## AlN(10$\bar{1}$0) passivated with one NH$_{2}$ group per top-layer Al and one H atom per top-layer N, reaction NH2* + aniline → NHPh* + NH3 (surface group's replacement), lateral cell size 0.93 nm²
HSE06-D3(BJ)//r2SCAN+rVV10 results
calculated gap of the thin slab with its surface states (before the step): 4.89 eV
highest occupied level of the slab (before the step, relative to vacuum): -5.95 eV
lowest unoccupied level of the slab (before the step, relative to vacuum): -1.06 eV
calculated gap of the thin slab with its surface states (at the transition state): 3.46 eV
calculated gap of the thin slab with its surface states (after the step, with any gaseous product gone): 4.06 eV
highest occupied level of the slab (after the step, with any gaseous product gone, relative to vacuum): -5.40 eV

## hydroxylated α-quartz SiO$_{2}$(0001) (9.7 geminal silanols/nm²), etch step (*O)2SiCl2 + HF(g) → (*O)SiCl2F + *OH (HF breaking the Si-O back bond), 1.44 nm² slab model
HSE06-D3(BJ)//r2SCAN+rVV10 results
calculated gap of the thin slab with its surface states (before the step): 7.43 eV
highest occupied level of the slab (before the step, relative to vacuum): -9.07 eV
lowest unoccupied level of the slab (before the step, relative to vacuum): -1.65 eV
calculated gap of the thin slab with its surface states (at the transition state): 7.16 eV
calculated gap of the thin slab with its surface states (with the products adsorbed): 7.24 eV

## β-Si$_{3}$N$_{4}$(0001) with a mixed termination of 6.0 NH$_{2}$ nm⁻² and 6.0 NH nm⁻², etch step (*N)2(*NH)SiBr + HF(g) → (*N)2(*NH)SiF + HBr(g) (HF replacing Br), 1.50 nm² slab model
HSE06-D3(BJ)//r2SCAN+rVV10 results
calculated gap of the thin slab with its surface states (before the step): 4.42 eV
highest occupied level of the slab (before the step, relative to vacuum): -5.16 eV
lowest unoccupied level of the slab (before the step, relative to vacuum): -0.74 eV
calculated gap of the thin slab with its surface states (at the transition state): 3.75 eV
calculated gap of the thin slab with its surface states (after the step, with any gaseous product gone): 4.30 eV
highest occupied level of the slab (after the step, with any gaseous product gone, relative to vacuum): -5.04 eV

## bare a-InGaZnO$_{4}$, reaction AlCl3 → AlCl2* + Cl* (dissociative adsorption), lateral cell size 1.16 nm²
HSE06-D3(BJ)//r2SCAN+rVV10 results
remark: one patch of a glass that a learned potential made
calculated gap of the thin slab with its surface states (before the step): 2.99 eV
highest occupied level of the slab (before the step, relative to vacuum): -8.03 eV
lowest unoccupied level of the slab (before the step, relative to vacuum): -5.04 eV
calculated gap of the thin slab with its surface states (at the transition state): 3.05 eV
calculated gap of the thin slab with its surface states (with the products adsorbed): 2.85 eV

## dimerized Si(100)-(2×1) with one terminal Si-H bond per dimer atom, etch step (*Si)2(*SiH)SiH + I(g) → (*Si)2(*SiH)Si• + HI(g) (I• taking H), 1.18 nm² slab model
HSE06-D3(BJ)//r2SCAN+rVV10 results
remark: its k-points omit Γ, so the gap may be too wide
calculated gap of the thin slab with its surface states (before the step): 2.12 eV
highest occupied level of the slab (before the step, relative to vacuum): -5.50 eV
lowest unoccupied level of the slab (before the step, relative to vacuum): -3.38 eV
calculated gap of the thin slab with its surface states (after the step, with any gaseous product gone): 1.47 eV
highest occupied level of the slab (after the step, with any gaseous product gone, relative to vacuum): -5.30 eV
lowest unoccupied level of the slab (after the step, with any gaseous product gone, relative to vacuum): -3.83 eV

## Cl-saturated Si(001)-(2×1) surface, reaction BH3(g) + Cl* → BH2* + HCl(g) (exchange with a surface group; the two bonds swap partners) at a surface Ge atom next to Si, lateral cell size 2.36 nm²
r2SCAN+rVV10 results
remark: its k-points omit Γ, so the gap may be too wide
calculated gap of the thin slab with its surface states (before the step): 1.84 eV
calculated gap of the thin slab with its surface states (at the transition state): 1.82 eV
calculated gap of the thin slab with its surface states (after the step, with any gaseous product gone): 1.84 eV

## bare (110)-oriented rutile SnO$_{2}$ surface, etch step CHF3(g) → CF2 (near the surface, with no covalent bond to it) + F (on 1 Sn) + H (on 1 O) (CHF3 breaking its C-F bond), 1.29 nm² slab model
HSE06-D3(BJ)//r2SCAN+rVV10 results
remark: sensitive to the slab's thickness; the product is barely a minimum
calculated gap of the thin slab with its surface states (with the products adsorbed): 2.43 eV

## monolayer MoS2, with one top S in 16 missing, etch step NF3(g) → F (on 2 Mo) + NF2 (near the surface, with no covalent bond to it) (NF3 breaking its N-F bond), 1.40 nm² slab model
HSE06-D3(BJ)//r2SCAN+rVV10 results
remark: its k-points omit Γ, so the gap may be too wide; the path was followed in a higher electronic state
calculated gap of the thin slab with its surface states (with the products adsorbed): 1.49 eV

## fluorinated monoclinic ZrO2(-111), with 18.0 F per nm², etch step *ZrF5 + *O + HF(g) + HF(g) → *ZrF5-F + *O-H + HF(g) (HF splitting its H-F bond over ZrF5 and O, with a second HF as the proton's relay), 1.33 nm² cell
r2SCAN+rVV10 results
remark: the surface is metastable, as it has a lower form
calculated gap of the thin slab with its surface states (before the step): 4.71 eV

## (0001) face of 4H-SiC with one hydrogen atom bonded to every surface silicon atom, etch step (*C)3SiF + HF(g) + H2O(g) → (*C)2SiF2 + *CH + H2O(g) (HF breaking the Si-C back bond, with H2O as the proton's relay), 0.98 nm² slab model
HSE06-D3(BJ)//r2SCAN+rVV10 results
remark: on the hexagonally stacked one of this polytype's two terraces
calculated gap of the thin slab with its surface states (before the step): 3.42 eV
highest occupied level of the slab (before the step, relative to vacuum): -6.71 eV
lowest unoccupied level of the slab (before the step, relative to vacuum): -3.29 eV
calculated gap of the thin slab with its surface states (after the step, with any gaseous product gone): 3.38 eV
highest occupied level of the slab (after the step, with any gaseous product gone, relative to vacuum): -6.78 eV
lowest unoccupied level of the slab (after the step, with any gaseous product gone, relative to vacuum): -3.40 eV

## adsorbate-free GaN(10$\bar{1}$0), etch step *NH2 + *NH → *N + NH3(g) (NH3 forming from NH2 and a neighbouring NH; once the site has reacted with 3 HF), 0.99 nm² slab model
HSE06-D3(BJ)//r2SCAN+rVV10 results
remark: the initial surface may have a lower form
calculated gap of the thin slab with its surface states (before the step): 2.98 eV
highest occupied level of the slab (before the step, relative to vacuum): -7.66 eV
lowest unoccupied level of the slab (before the step, relative to vacuum): -4.68 eV

## fluorinated α-Al2O3(0001), with 15.3 bridging F per nm², etch step *AlF3 + *O + HF(g) + H2O(g) → *AlF3-F + *O-H + H2O(g) (HF splitting its H-F bond over AlF3 and O, with H2O as the proton's relay), 1.37 nm² slab model
HSE06-D3(BJ)//r2SCAN+rVV10 results
remark: a surface atom is also pulled from its site
calculated gap of the thin slab with its surface states (after the step, with any gaseous product gone): 7.88 eV
highest occupied level of the slab (after the step, with any gaseous product gone, relative to vacuum): -9.55 eV
lowest unoccupied level of the slab (after the step, with any gaseous product gone, relative to vacuum): -1.67 eV

## dimerized Ge(100)-(2×1) with one terminal Ge-H bond per dimer atom, etch step (*Ge)2(*GeH)GeH + NH3(g) → (*Ge)2GeH(NH2) + *GeH2 (NH3 breaking the Ge-Ge dimer bond), 1.28 nm² slab model
HSE06-D3(BJ)//r2SCAN+rVV10 results
remark: its k-points omit Γ, so the gap may be too wide
calculated gap of the thin slab with its surface states (before the step): 1.74 eV
highest occupied level of the slab (before the step, relative to vacuum): -5.11 eV
lowest unoccupied level of the slab (before the step, relative to vacuum): -3.37 eV
calculated gap of the thin slab with its surface states (with the products adsorbed): 1.86 eV

## H-covered 4H-SiC(000-1), neutral Sn atom on Si's site, 0.98 nm² cell
HSE06-D3(BJ)//r2SCAN+rVV10 results
remark: its k-points omit Γ, so the gap may be too wide
calculated gap of the thin slab with its surface states (with Sn in the sixth atomic layer): 3.71 eV
highest occupied level of the slab (with Sn in the sixth atomic layer, relative to vacuum): -4.49 eV
lowest unoccupied level of the slab (with Sn in the sixth atomic layer, relative to vacuum): -0.78 eV

## amorphous Si$_{2}$N$_{2}$O surface with 1.7 NH$_{2}$/nm², 3.4 OH/nm² and 3.4 NH/nm², etch step (*NH)2(*O)Si(OH) + HF(g) → (*NH)(*O)SiF(OH) + *NH2 (HF breaking the Si-N back bond, with a neighbouring group of the surface as the proton's relay), Si site with initial bond lengths Si-O 1.62, 1.66 Å and Si-N 1.70, 1.73 Å, breaking the 1.70 Å bond, 1.18 nm² cell
HSE06-D3(BJ)//r2SCAN+rVV10 results
remark: one patch of a glass that a learned potential made; one site of one small amorphous model; the surface is metastable, as it has a lower form
calculated gap of the thin slab with its surface states (before the step): 5.19 eV
highest occupied level of the slab (before the step, relative to vacuum): -6.25 eV
lowest unoccupied level of the slab (before the step, relative to vacuum): -1.06 eV